First-principles data

[r2SCAN+rVV10] C16H14N2O3S (#2): electron mass 17° off the a-axis = 2.7 m_0, effective mass of electrons (20° from the normal to the a–c plane) = 5.4 m_0
[r2SCAN meta-GGA] Pb2LiB5O10 (#11): ΔEf = -2.33 eV per atom
[r2SCAN meta-GGA] MoZrGe (#62): CIELAB lightness L* = 77, color coordinate a* = 0.00, b* coordinate in CIELAB colour space = 1, chroma in the CIE L*a*b* colour space = 1
[r2SCAN meta-GGA] Y5S6 (#12): imaginary part of the dielectric constant due to interband transitions at 0.5 eV = 1.2, imaginary part of the dielectric constant due to interband transitions at 0.75 eV = 11, imaginary part of the dielectric constant due to interband transitions at 1 eV = 12, imaginary part of the dielectric constant due to interband transitions at 1.25 eV = 5.2, imaginary part of the dielectric constant due to interband transitions at 1.5 eV = 2.6, imaginary part of the dielectric constant due to interband transitions at 2 eV = 1.1